Within r2SCAN meta-GGA, a C substitutional on Si (CSi) in beta-silicon nitride (P63/m) (net spin 1 μB at charge +1 and 0 μB at charge 0) (remark: one vibration describes it poorly; one charge would lose its carrier to a band; such values missed their lab check) is found to have an effective phonon frequency ħΩ for charge state +1 in the +1/0 configuration coordinate diagram of 39 meV, an electron–phonon coupling strength (Huang–Rhys factor) in charge state 0, from the geometry of charge state +1 of 20, an effective phonon frequency ħΩ for charge state 0 in the +1/0 configuration coordinate diagram of 69 meV and a FWHM at 0 K of the luminescence from electron capture by a centre of charge +1 of 0.45 eV.

A Se substitutional on O (SeO) in c-indium oxide (net spin 1 μB at charge +3 and 0 μB at charge +2, in a metastable form at charge +3) was studied in r2SCAN meta-GGA (remark: it has rearranged away from the named sites; one charge is never the lowest (negative U); one charge would lose its carrier to a band; such values missed their lab check), where its effective phonon frequency ħΩ for charge state +3 in the +3/+2 configuration coordinate diagram equals 18 meV, its reorganization energy in charge state +2, from the optimized geometry of charge state +3 equals 0.59 eV, its electron–phonon coupling strength (Huang–Rhys factor) in charge state +2, from the geometry of charge state +3 equals 17, its effective phonon frequency ħΩ for charge state +2 in the +3/+2 configuration coordinate diagram equals 26 meV and its FWHM at 0 K of the luminescence from electron capture by a centre of charge +3 equals 0.40 eV.

Li on Zn's site next to Li on Zn's site in InGaZnO4 (P2/m) (with its cations ordered, net spin 0 μB at charge 0 and 1 μB at charge -1, in a metastable form at charge -1) was studied in r2SCAN meta-GGA (remark: one vibration describes it poorly; less sure for a partly filled level; one charge would lose its carrier to a band; such values missed their lab check), where its effective phonon frequency ħΩ for charge state 0 in the 0/-1 configuration coordinate diagram equals 69 meV and its effective phonon frequency ħΩ for charge state -1 in the 0/-1 configuration coordinate diagram equals 41 meV.

B on Ga's site next to Li on Ga's site in wurtzite GaN (P63mc) (net spin 1 μB at charge +1 and 0 μB at charge 0, in a metastable form at charge +1) was studied in r2SCAN meta-GGA (remark: the same atoms are lower as another defect; the spin is unsure; one charge would lose its carrier to a band; such values missed their lab check), where its effective phonon frequency ħΩ for charge state +1 in the +1/0 configuration coordinate diagram equals 29 meV, its reorganization energy in charge state 0, from the optimized geometry of charge state +1 equals 0.27 eV, its electron–phonon coupling strength (Huang–Rhys factor) in charge state 0, from the geometry of charge state +1 equals 4.7, its effective phonon frequency ħΩ for charge state 0 in the +1/0 configuration coordinate diagram equals 42 meV and its FWHM at 0 K of the luminescence from electron capture by a centre of charge +1 equals 0.34 eV.

A N substitutional on S (NS) in cubic zinc sulfide (net spin 1 μB at charge +2 and 0 μB at charge +1) was studied in r2SCAN meta-GGA (remark: it has rearranged away from the named sites; one charge would lose its carrier to a band; such values missed their lab check), where its effective phonon frequency ħΩ for charge state +2 in the +2/+1 configuration coordinate diagram equals 13 meV, its reorganization energy in charge state +1, from the optimized geometry of charge state +2 equals 0.95 eV, its electron–phonon coupling strength (Huang–Rhys factor) in charge state +1, from the geometry of charge state +2 equals 38, its effective phonon frequency ħΩ for charge state +1 in the +2/+1 configuration coordinate diagram equals 24 meV and its FWHM at 0 K of the luminescence from electron capture by a centre of charge +2 equals 0.20 eV.

A missing Zn atom (VZn) in sphalerite zinc selenide (net spin 0 μB at charge 0 and 1 μB at charge -1, in a metastable form at charge -1) was studied in r2SCAN meta-GGA (remark: the spin is unsure; one vibration describes it poorly; one charge would lose its carrier to a band; such values missed their lab check), where its effective phonon frequency ħΩ for charge state 0 in the 0/-1 configuration coordinate diagram equals 21 meV, its electron–phonon coupling strength (Huang–Rhys factor) in charge state -1, from the geometry of charge state 0 equals 93 and its effective phonon frequency ħΩ for charge state -1 in the 0/-1 configuration coordinate diagram equals 22 meV.

Within r2SCAN meta-GGA, a Mg substitutional on Al (MgAl) in theta-alumina (on the Al site with 6 O neighbours at a mean 1.93 Å, net spin 1 μB at charge 0 and 0 μB at charge -1) (remark: depends on the cell's size; such values missed their lab check) is found to have an effective phonon frequency ħΩ for charge state 0 in the 0/-1 configuration coordinate diagram of 48 meV, a reorganization energy in charge state -1, from the optimized geometry of charge state 0 of 0.41 eV, an electron–phonon coupling strength (Huang–Rhys factor) in charge state -1, from the geometry of charge state 0 of 4.2, an effective phonon frequency ħΩ for charge state -1 in the 0/-1 configuration coordinate diagram of 61 meV and a FWHM at 0 K of the luminescence from electron capture by a centre of charge 0 of 0.48 eV.

Within HSE06 hybrid DFT, antisite Al on the As sublattice (AlAs) in zinc blende aluminum arsenide (net spin 2 μB at charge +2 and 3 μB at charge +1) (remark: one charge is never the lowest (negative U); such values missed their lab check) is found to have an effective phonon frequency ħΩ for charge state +2 in the +2/+1 configuration coordinate diagram of 15 meV, a reorganization energy in charge state +1, from the optimized geometry of charge state +2 of 0.84 eV, an electron–phonon coupling strength (Huang–Rhys factor) in charge state +1, from the geometry of charge state +2 of 26, an effective phonon frequency ħΩ for charge state +1 in the +2/+1 configuration coordinate diagram of 32 meV and a FWHM at 0 K of the luminescence from electron capture by a centre of charge +2 of 0.32 eV.

Within HISS, the Ge-F pair (Ge_Si–F_i) in diamond cubic silicon (Fd-3m) (net spin 1 μB at charge 0 and 0 μB at charge -1, in a metastable form at charge 0) (remark: one charge is never the lowest (negative U); the pair isn't bound at some charges; such values missed their lab check) is found to have an effective phonon frequency ħΩ for charge state 0 in the 0/-1 configuration coordinate diagram of 27 meV, a reorganization energy in charge state -1, from the optimized geometry of charge state 0 of 0.36 eV, an electron–phonon coupling strength (Huang–Rhys factor) in charge state -1, from the geometry of charge state 0 of 11, an effective phonon frequency ħΩ for charge state -1 in the 0/-1 configuration coordinate diagram of 32 meV and a FWHM at 0 K of the luminescence from electron capture by a centre of charge 0 of 0.24 eV.

A missing Ti atom (VTi) in anatase titanium dioxide (I41/amd) (net spin 1 μB at charge -3 and 0 μB at charge -4) was studied in r2SCAN meta-GGA (remark: one charge is never the lowest (negative U); such values missed their lab check), where its effective phonon frequency ħΩ for charge state -3 in the -3/-4 configuration coordinate diagram equals 39 meV, its reorganization energy in charge state -4, from the optimized geometry of charge state -3 equals 1.29 eV, its electron–phonon coupling strength (Huang–Rhys factor) in charge state -4, from the geometry of charge state -3 equals 24, its effective phonon frequency ħΩ for charge state -4 in the -3/-4 configuration coordinate diagram equals 50 meV and its FWHM at 0 K of the luminescence from electron capture by a centre of charge -3 equals 0.65 eV.

Within HISS, the Y-H pair (Y_Hf–H_i) in baddeleyite-type hafnium oxide (net spin 1 μB at charge +1 and 0 μB at charge 0) (remark: such values missed their lab check) is found to have an effective phonon frequency ħΩ for charge state +1 in the +1/0 configuration coordinate diagram of 26 meV, a reorganization energy in charge state 0, from the optimized geometry of charge state +1 of 1.49 eV, an electron–phonon coupling strength (Huang–Rhys factor) in charge state 0, from the geometry of charge state +1 of 46, an effective phonon frequency ħΩ for charge state 0 in the +1/0 configuration coordinate diagram of 28 meV and a FWHM at 0 K of the luminescence from electron capture by a centre of charge +1 of 0.55 eV.

Within r2SCAN meta-GGA, the N-vacancy pair (NO–VGa) in monoclinic gallium oxide (on the Ga site with 4 O neighbours at a mean 1.84 Å and the O site with 3 Ga neighbours at a mean 1.91 Å, net spin 1 μB at charge +3 and 0 μB at charge +2, in a metastable form at charge +2) (remark: one charge is never the lowest (negative U); the same atoms are lower as another defect; it has rearranged away from the named sites; such values missed their lab check) is found to have an effective phonon frequency ħΩ for charge state +3 in the +3/+2 configuration coordinate diagram of 81 meV, a reorganization energy in charge state +2, from the optimized geometry of charge state +3 of 2.20 eV, an electron–phonon coupling strength (Huang–Rhys factor) in charge state +2, from the geometry of charge state +3 of 48 and an effective phonon frequency ħΩ for charge state +2 in the +3/+2 configuration coordinate diagram of 43 meV.

Within r2SCAN meta-GGA, the C-K pair (C_O–K_i) in alpha-quartz silica (P3221) (net spin 1 μB at charge +2 and 2 μB at charge +1, in a metastable form at charge +1) (remark: it has rearranged away from the named sites; a lower electronic state was found; one vibration describes it poorly; such values missed their lab check) is found to have an effective phonon frequency ħΩ for charge state +2 in the +2/+1 configuration coordinate diagram of 43 meV, an electron–phonon coupling strength (Huang–Rhys factor) in charge state +1, from the geometry of charge state +2 of 200, an effective phonon frequency ħΩ for charge state +1 in the +2/+1 configuration coordinate diagram of 21 meV and a FWHM at 0 K of the luminescence from electron capture by a centre of charge +2 of 0.69 eV.